First-principles data

r²SCAN+U gives vistepite (Mn4SnH2Si4B2O18) a field gradient Vzz (B) of -0.37 ×10²¹ V/m², a field gradient's asymmetry (B) of 0.52, a quadrupole coupling size (B) of 0.367 MHz and a highest NQR line (B) of 0.191 MHz.
r²SCAN predicts that UNiAl (space group P-62m) has a mean Bader charge (U) of 1.11 e, a mean Bader charge (Ni) of -1.87 e and a mean Bader charge (Al) of 0.76 e.
r²SCAN gives Ca8InAl2 (space group Immm) a formation energy of -0.21 eV per atom.
r²SCAN+rVV10 gives La7BiSb2N2 (space group I4/mmm) a quadrupole coupling size (Sb) of 88.6 MHz, a highest NQR line (Sb) of 26.6 MHz, a field gradient Vzz (N) of 0.62 ×10²¹ V/m², a field gradient's asymmetry (N) of 0.00, a quadrupole coupling size (N) of 0.306 MHz and a highest NQR line (N) of 0.229 MHz.
r²SCAN gives KCrHfS4 (space group P2/m) a nearest neighbours (Cr–S) of 2.45 Å, a nearest neighbours (Hf–S) of 2.53 Å and a nearest neighbours (K–S) of 3.17 Å.
r²SCAN+U shifted to the HSE06 gap gives BaYFe2O5 (space group Pmma) a refractive index at long wavelengths of 2.16, an electronic permittivity of 4.69, a refractive index at 589 nm of 2.28, a birefringence at long wavelengths of 0.058, a birefringence at 589 nm of 0.104 and an onset of direct absorption at 1 per μm of 2.35 eV.
r²SCAN predicts that Li3Mg13 (space group Amm2) has a nearest neighbours (Li–Mg) of 3.09 Å and a nearest neighbours (Mg–Mg) of 3.09 Å.
r²SCAN predicts that K3MnN3 (space group C2/m) has a net magnetic moment of 0.00 μB per atom.
r²SCAN+SOC predicts that gupeiite (triiron silicide) has a spin magnetisation of 1.73 T. In experiments on it, the saturation magnetisation is 1.24 T.
HSE gives LiSb2F7 (space group Pnma) a calculated least direct gap of 5.98 eV, a calculated band gap with spin-orbit coupling of 5.88 eV and a calculated least direct gap with spin-orbit coupling of 5.93 eV.
r²SCAN gives Y2ZnInAl (space group P2_1/m) a field gradient Vzz (Zn) of 3.43 ×10²¹ V/m², a field gradient's asymmetry (Zn) of 0.49, a quadrupole coupling size (Zn) of 10.1 MHz, a highest NQR line (Zn) of 2.91 MHz, a field gradient Vzz (In) of 8.18 ×10²¹ V/m² and a field gradient's asymmetry (In) of 0.30.
r²SCAN+rVV10 gives CaI2·8H2O (space group P-1) a field gradient Vzz (Ca) of -1.60 ×10²¹ V/m², a field gradient's asymmetry (Ca) of 0.84, a quadrupole coupling size (Ca) of 1.58 MHz and a highest NQR line (Ca) of 0.313 MHz.